Computed values

Q: What does PW91 give for tetragonal Pb2ZrRuO6 [P4/mmm] (remark: doubtful: it includes the strain energy of another functional's geometry)?
A: The ΔH_f is -1.70 eV atom⁻¹.

Q: What does PW91 give for hexagonal V3Cu3Sn2 [P-6m2] (remark: doubtful: it includes the strain energy of another functional's geometry)?
A: The ΔH_f is 0.07 eV atom⁻¹.

Task: estimate the r²SCAN result for tetragonal GeZrSi2O8 [I-4m2] (remark: doubtful: it includes the strain energy of another functional's geometry).
Answer: ΔH_f -2.71 eV atom⁻¹

Task: estimate the PET-MAD-S 1.6 (machine-learned potential) result for TaNbP2 [P-6].
Answer: ΔH_f -0.44 eV atom⁻¹

Task: estimate the optB88-vdW result for tetragonal TiSiO4 [I-4] (remark: doubtful: it relaxed to a cell whose proportions differ from the given one's by over 8%).
Answer: ΔH_f -2.98 eV atom⁻¹

Task: estimate the LDA result for monoclinic Pt2HgCoO4 [P2/m] (remark: doubtful: it includes the strain energy of another functional's geometry).
Answer: ΔH_f -0.70 eV atom⁻¹

Task: estimate the GGA-PBE result for B2 PtTi.
Answer: ΔH_f -0.78 eV atom⁻¹

Task: estimate the PET-MAD-S 1.6 (machine-learned potential) result for tetragonal SnZn2S3 [I4/mmm].
Answer: ΔH_f -0.53 eV atom⁻¹

Task: estimate the GGA-PBE result for hexagonal ordered Ga0.5Al0.5N [P-6m2].
Answer: ΔH_f -0.85 eV atom⁻¹

Q: What does PET-OMAD-S (machine-learned potential) give for tetragonal HfZrCN [P4/mmm]?
A: The ΔH_f is -1.54 eV atom⁻¹.

Q: What does MACE-MPA-0 (machine-learned potential) give for tetragonal Li2PdI6 [I4/mmm] (remark: doubtful: it relaxed to a cell whose proportions differ from the given one's by over 8%)?
A: The ΔH_f is -0.58 eV atom⁻¹.

Q: What does GGA-PBE give for rhombohedral GaInAsN [R3m]?
A: The ΔH_f is 0.21 eV atom⁻¹.